First-principles data

## SnZnTe2 [P4/mmm, No. 123]
DFT-PBEsol results
density of states within about 0.2 eV of the Fermi level: 0.600 states/eV per atom
mean Fermi velocity: 7.075 10⁵ m/s